First-principles data

Al<sub>2</sub>N<sub>2</sub>O<sub>3</sub>SiSr (No. 19) by r²SCAN (remark: without LO-TO splitting) => highest Γ-point phonon frequency 1007 cm^-1
B<sub>6</sub>BrK<sub>3</sub>O<sub>10</sub> (No. 160) by r²SCAN+rVV10 => magnetic moment per atom 0.00 Bohr magnetons per atom
iridium monosilicide (No. 221), (211) surface by r²SCAN (remark: perhaps lowered by a distortion) => γ<sub>surf</sub> 0.14 J m⁻²
B<sub>6</sub>Ta<sub>3</sub>Ti<sub>2</sub> (No. 38) by r²SCAN => ρ 10.24 g/cm^3, formation energy with respect to competing phases 7 meV atom⁻¹, energy of cohesion 7.36 eV atom⁻¹, electronic DOS g(E<sub>F</sub>) 0.19 per eV per atom
O<sub>8</sub>Ta<sub>3</sub> (No. 51) by r²SCANh => magnetic moment per atom 0.09 Bohr magnetons per atom
lithium cuprate (No. 71), u: 10.2, double counting: following, bands: pbesol, kelvin: 600 by PBEsol+DMFT at 600 K with U = 10.2 eV, paramagnetic => largest long-time local moment (z component, paramagnetic DMFT) 0.85 μB, maximum DMFT instantaneous local moment √⟨m_z²⟩ 0.94 μB
FeGeLiO<sub>4</sub> (No. 146) by r²SCAN+U => B<sub>0</sub> 82 GPa
AgCoF<sub>5</sub> (No. 15) by r²SCAN+U => largest atomic magnetic moment 3.05 μB, saturation magnetisation μ_0M_s 0.00 T, ferromagnetic stabilization energy relative to the lowest competing magnetic order -120 meV per magnetic atom
Mn<sub>2</sub>Pd<sub>3</sub> (No. 65), (110) surface by r²SCAN => γ<sub>surf</sub> 1.80 J m⁻²
CF<sub>2</sub>O<sub>3</sub>S<sub>2</sub> (No. 152) by r²SCAN+rVV10 => lattice energy (E<sub>latt</sub>) 98.1 kJ/mol, lattice energy E<sub>latt</sub> excluding the dispersion term 51.8 kJ/mol
Au<sub>4</sub>MgPd<sub>4</sub> (No. 139), (411) surface by r²SCAN => γ<sub>surf</sub> 1.31 J m⁻²
GdHg<sub>3</sub> (No. 194) by r²SCAN => B<sub>0</sub> 67 GPa
Cu<sub>2</sub>Li<sub>2</sub>Se<sub>4</sub>Zr (No. 12) by HSE => computed bandgap energy 0.60 eV
Ca<sub>2</sub>N<sub>2</sub>Sr (No. 164) by the RPA on formation and cohesion (on r²SCAN's orbitals) => E<sub>coh</sub> (RPA) 3.56 eV atom⁻¹, E<sub>f</sub> (RPA) -0.72 eV atom⁻¹
C14 HfAl2 (P63/mmc) by r²SCAN => magnetic moment per atom 0.00 Bohr magnetons per atom
Ba<sub>3</sub>O<sub>8</sub>Ti<sub>3</sub> (No. 12) by r²SCAN => B<sub>0</sub> 145 GPa
HgO<sub>6</sub>Pt<sub>3</sub> (No. 65) by r²SCAN => B<sub>0</sub> 218 GPa
Mg<sub>5</sub>P<sub>8</sub> (No. 12) by r²SCAN => ρ 2.57 g/cm^3, formation energy with respect to competing phases 77 meV atom⁻¹, energy of cohesion 3.26 eV atom⁻¹
Hf<sub>3</sub>O<sub>8</sub>Sn (No. 1) by r²SCAN => G 91 GPa, Young's modulus of elasticity 239 GPa
Fe<sub>3</sub>Rh (No. 123) by r²SCAN => average volume per atom 12.6 Å³ per atom
ordered CdTe<sub>0.25</sub>Se<sub>0.75</sub> (No. 25) by r²SCAN+rVV10 => E<sub>form</sub> -0.67 eV atom⁻¹
yttrium orthoferrite (No. 167) by r²SCAN => magnetic moment per atom 0.00 Bohr magnetons per atom
cesium hydrogen selenate (No. 14), (110) surface by r²SCAN => γ<sub>surf</sub> 0.17 J m⁻²
LaAuO2 (P63/mmc) by r²SCAN => E<sub>form</sub> -2.37 eV atom⁻¹